First-principles data

| Crystal | Space group | Case | Method | Near-Fermi-level density of states (DOS, window half-width ≈ 0.4 eV) [states/eV per atom] |
|---|---|---|---|---|
| tetragonal MgNiSi | P4/nmm | - | r2SCAN+rVV10 | 0.511 |
| monoclinic Ge2Si5Sn5 | Pm | Bi-on-Sn substitution (Bi(Sn)) (next to 1 Ge and 3 Sn), on 1 of 10 sublattice sites | HSE | 0.161 |
| tetragonal Se4V5 | I4/m | - | GGA-PBEsol | 0.714 |
| triclinic ordered Sn0.2Ge0.6Si0.2 | P1 | neutral vacancy on the Ge sublattice (V(Ge)) (next to 4 Sn), 30-atom supercell | OFR2 | 0.219 |